Simulation summary

formula, symmetry, system, method, remark, result, measured
(110) rutile SnO2 surface, -, t_film = 6.7 Å, HSE06@PBE, -, calculated minimum vertical band gap 2.654 eV, bulk SnO2 (P42/mnm): band gap = 3.6 eV (bulk)
Al5GaN6, No. 8, "point defect Ga_Al (q = 0) (site 1 of 5), supercell size: 36 atoms, reference: pure elements", PBE+D3(BJ), doubtful: it includes the strain energy of another functional's geometry, ΔEf 1.94 eV, -